| Compound | Symmetry | System | Functional | Result | experiment |
|---|---|---|---|---|---|
| C2Nb3P2Ti | P3m1, no. 156 | - | r2SCAN | lattice constant a 3.276 Å; lattice parameter c 11.51 Å; ρ 6.406 g/cc; mean nearest-neighbour distance 2.295 Å | - |
| Ba4BrSbTe2 | I4/mmm, no. 139 | - | HSE06 | lattice constant a 6.989 Å; lattice parameter c 14.13 Å; ρ 4.840 g/cc; mean nearest-neighbour distance 3.453 Å | - |
| Cu8NbTaTi2 | C2/m, no. 12 | +2% biaxial strain in the (010) plane | r2SCAN | lattice constant a 8.655 Å; b lattice parameter 5.029 Å; lattice parameter c 8.652 Å; ρ 8.941 g/cc; mean nearest-neighbour distance 2.500 Å; minimum first-shell distance around Ta 2.514 Å | - |
| indium monotelluride | R3m, no. 160 | - | r2SCAN+D3(BJ) | lattice constant a 4.318 Å; lattice parameter c 26.74 Å; ρ 5.595 g/cc; mean nearest-neighbour distance 2.814 Å; minimum first-shell distance around Te 2.847 Å; longest Te–X distance (X = first-shell neighbor) 2.848 Å | InTe (tetragonal, I4/mcm): density 6.29 g/cm³ |
| Ge3Si | Pmma | - | r2SCAN | lattice constant a 3.970 Å; b lattice parameter 3.970 Å; lattice parameter c 11.19 Å; ρ 4.633 g/cc; mean nearest-neighbour distance 2.418 Å; minimum first-shell distance around Si 2.409 Å | - |
| Ag2Cl3In | Immm, no. 71 | - | r2SCAN | lattice constant a 3.971 Å; b lattice parameter 5.495 Å; lattice parameter c 14.03 Å; ρ 4.739 g/cc; mean nearest-neighbour distance 2.734 Å; avg. distance from Ag to its 5 NNs 2.689 Å | - |
| TaNb2V2N5 | P3m1 | - | PBEsol | lattice constant a 2.859 Å; lattice parameter c 13.84 Å; ρ 9.136 g/cc; mean nearest-neighbour distance 2.132 Å | - |
| Sr2CaNi3Si6 | C2/m | - | r2SCAN | lattice constant a 6.741 Å; b lattice parameter 11.68 Å; lattice parameter c 6.058 Å; ρ 4.200 g/cc; mean nearest-neighbour distance 2.526 Å; lattice angle β of the conventional cell 111.8 ° | - |